Computed values

crystal	symmetry	system	functional	remark	result
inward diffusive transport of fluorine at the stepped (321)-oriented Mo surface	-	the most weakly bound atom of an adsorbed layer of 10.8 F atoms/nm² (6 per cell), with the others left on the surface, from its most stable site on the surface to that up to 2.15 Å deep	RPBE on rescaled rev-vdW-DF2 geometries	not checked against measurements; a lower route may have been missed	overall electronic energy barrier (w/o ZPVE) 5.06 eV
cubic Y2O3	Ia-3	Ge on Y's site next to N on O's site, charge +1, C1 symmetry, local vibrational mode: the 2nd highest of 4, mainly a stretch of Ge-N	r2SCAN	-	modal KE fraction (O neighbour, 3.03 Å from defect N) 0.26; kinetic energy distribution (KED) fraction for the N atom in the defect 0.25; fraction of the mode's kinetic energy on a Ge atom 1.86 Å from the defect's N atom 0.11; squared amplitude of the normalized mass-weighted eigenvector on an O atom close to the defect 0.04; modal KE fraction (O neighbour, 2.73 Å from defect N) 0.04; modal KE fraction (O neighbour, 3.01 Å from defect N) 0.03
Ta-for-Al substitution at the (112)[1-10] symmetric tilt grain boundary in the θ phase CuAl2	-	one solute atom per 0.83 nm²	RPBE	not checked against measurements	lowest segregation energy, referenced to a substitutional site in bulk CuAl2 (negative values favour segregation) -0.46 eV
solid Ho(O2CtBu)3	-	chain structure, space group P63/m, an ordered model of a disordered crystal	r²SCAN+rVV10//rev-vdW-DF2	the same calculation in rev-vdW-DF2 missed its lab check on differences between like compounds; melting and decomposition are ignored; the volume may be wrong, to judge by measurements; a very soft mode may overstate the entropy and pressure	log10 VP (Pa, 25 °C) -26.1; log10 VP (Pa, 375 °C) -0.9; log10 VP (Pa, 425 °C) 0.6; log10 VP (Pa, 475 °C) 1.9; T_sub at a vapor pressure of 1 Torr 756 K
CH2CH2OH on PF3-precovered Ir(111) (2.9 PF3/nm²)	-	1.03 nm² cell	r²SCAN+rVV10//rev-vdW-DF2	the same calculation in rev-vdW-DF2 missed its lab check on clean surfaces	formation energy w.r.t. CH4(g) + H2O(g) + H2(g) 1.12 eV; ΔΔE_ads vs. clean surface (positive = weaker binding) 0.02 eV
tetragonal SrTiO3	I4/mcm	Ir on Ti's site, charge 0, spin 1/2, about C1 symmetry, nucleus: Sr with 12 O at 2.65 to 2.87 Å, 3.38 Å from the atom with the most spin	HSE06	some of the distortion may be the host's own	spin-up minus spin-down electron count in the atom's Voronoi cell 0.000 electrons
Ta5N6	P6_3/mcm, #193	C_{i} migration, at rest C takes a site of N and pushes that atom out, at the highest saddle for diffusion in three dimensions, C next to 3 N and 4 Ta	r2SCAN	the real crystal is probably full of vacancies, unlike this ideal one	closest C-N contact 1.77 Å; closest C-Ta contact 1.95 Å; shortest distance from C to any N site of the undistorted host lattice 1.63 Å; C jump distance 1.73 Å
amorphous In-Ga-Zn oxide (In:Ga:Zn = 1:2:1)	-	O atom (bonded to 1 In and 3 Ga; 3.21 Å from the defect) at interstitial H (charge -1; as a hydroxyl; nearest metals Ga at 2.5 Å, Ga at 2.5 Å, Ga at 2.8 Å, In at 2.8 Å and In at 3.0 Å)	r2SCAN	such values missed their lab check; a learned potential made the glass; it may ionize in a larger cell; metals trap two of the electrons, and in HSE06 such forms are almost never as stable as charge +1; includes a lasting rearrangement of the glass	¹⁷O C_Q 3.02 MHz; asymmetry parameter of the nuclear quadrupole interaction 0.68
O out-diffusion at Al-terminated Al3Ti(110)	-	the most weakly bound atom of an adsorbed layer of 5.7 O atoms/nm² (4 per cell), with the others left on the surface, from its most stable site up to 2.15 Å deep to that on the surface	r²SCAN+rVV10 on rescaled rev-vdW-DF2 geometries	not checked against measurements; a lower minimum on the inner side makes the barrier from there higher; the highest saddle may be that of a move along the surface; the saddle leads to a state with another adatom moved; not the effective barrier, as the route passes a lower minimum that would trap the atom	transition-state energy relative to the initial state, excluding zero-point energy 0.36 eV
beta-Si3N4	P63/m	C on Si's site next to Ti on Si's site, net spin 1 μB at charge -1 and 0 μB at charge -2, in a metastable form at charge -1	HSE06	the spin is unsure; a lower electronic state was found; such energies were too low in their lab check	vertical luminescence energy for conduction-band electron capture, initial defect charge -1 1.07 eV; E_opt (vertical), electron photoionization to the conduction band from charge -2 3.77 eV; Eem^vert (h⁺ capture, initial q = -2) 2.00 eV; vertical photoionization energy for hole emission from charge state -1 4.70 eV
wurtzite AlN with In on 12.5% of the cation sites and La on 12.5% of the cation sites	-	stress-free, one quasi-random Al36In6La6N48 cell, uniform polarization reversal through the layered hexagonal structure	r2SCAN	not checked against measurements	transition-state energy for polarization switching, relative to the initial polar state 310.7 meV per formula unit; energy difference between the reversed and initial states at fixed dopant positions 5.8 meV per formula unit; ½ΔP on switching, c-axis component 120.7 μC cm⁻²
amorphous In-Zn oxide (In:Zn = 1:2)	-	In atom (bonded to 6 O; 3.81 Å from the defect) at interstitial H (charge -1; as H on metal; nearest metals Zn at 1.7 Å, Zn at 2.0 Å, In at 2.0 Å, In at 2.8 Å and Zn at 3.3 Å)	LAK on r²SCAN geometries	such values missed their lab check, which had only other elements; a learned potential made the glass; it may ionize in a larger cell; usually not the lowest form at this charge	¹¹⁵In quadrupolar coupling constant C_Q -123 MHz
wurtzite CdSe	P6_3mc, #186	palladium interstitial defect (Pd_{i}), with the pure elements as reservoirs	HSE06	a lower state may be missing; a hybrid suits this metal reservoir poorly; not checked against measurements	E_form (EF at midgap) 0.82 eV; q minimizing the formation energy E_f(q) at EF = Eg/2 above the VBM 0.00 e; E_f(q = +1, EF = E_VBM) 0.26 eV; E_f(q = 0, EF = E_VBM) 0.82 eV
wurtzite BeO	P63mc	F on O's site next to a vacancy of O, in its lowest form at each charge	HSE06	its two charges lie on unlike sites or axes; not checked against measurements	(1+/0) defect level above the top of the valence band 7.12 eV; pressure coefficient of the (+1/0) transition level relative to the valence band maximum 10 meV/GPa; linear pressure coefficient of E_CBM − ε(+1/0) 40 meV/GPa
B4 ZnO	-	Fe_{i} migration, path: the lowest for long-range travel within one plane, charge +2	r2SCAN	not checked against measurements	diffusion energy barrier 0.30 eV
O-deficient site (V_O) with added N close to the a-Al2O3/a-InGaZnO4 interface	-	1.2 Å into the amorphous Al2O3 from interface 1	r2SCAN	one site in one model; one charge is only metastable; the glass itself may hold the carrier; the passivant doesn't stay bonded at the defect; includes a wider rearrangement of the stack; an unsure charge correction; the same calculation in HSE06 missed its lab check	+5/+3 trap level above the valence band edge of amorphous InGaZnO4 0.30 eV